Simulation summary

With TPSS, we obtain for ordered Ba0.5Sr0.5Cl2 in No. 123 a cell volume per atom of 31 Å³/atom.